First-principles data

decomposition of surface-bound MoO2Br2 to surface-bound MoO2Br and Br on Mo(321) with 10.8 coadsorbed H atoms per nm², 1.11 nm² of surface per periodic cell by r²SCAN+rVV10//rev-vdW-DF2 (remark: the same calculation in rev-vdW-DF2 missed its lab check on clean surfaces' barriers; the layer rearranges into a higher form than its reference, and a lower one may exist) => saddle-point energy with respect to the gaseous reactant -5.43 eV
reaction Rh(acac)(CO)2* → Rh(CH3C(O)CHC(CH2)O)(CO)2* + H* on Rh(211) precovered with 1.7 acac per nm², 1.78 nm² cell, acac: acetylacetonate by RPBE//rev-vdW-DF2 (remark: any barrier to entering the layer is left out) => saddle-point energy with respect to the gaseous reactant 1.32 eV
reaction Ru(EtCp)(dmpd)* → Ru(CH3C(CH)CHC(CH2)CH3)(EtCp)* + H* on Ru(10-15) precovered with 1.2 dmpd per nm², 1.69 nm² cell, dmpd: 2,4-dimethylpentadienyl by RPBE//rev-vdW-DF2 => saddle-point energy with respect to the gaseous reactant 2.08 eV, transition-state destabilization relative to the clean surface, both energies referenced to the gas (positive = less stable) 3.25 eV
CH3OH* → CH3O* + H* on Ir(211) precovered with 9.1 CO/nm², 1.09 nm² of surface per periodic cell by r²SCAN+rVV10//rev-vdW-DF2 (remark: the same calculation in rev-vdW-DF2 missed its lab check on clean surfaces' barriers; any barrier to entering the layer is left out) => saddle-point energy with respect to the gaseous reactant 0.00 eV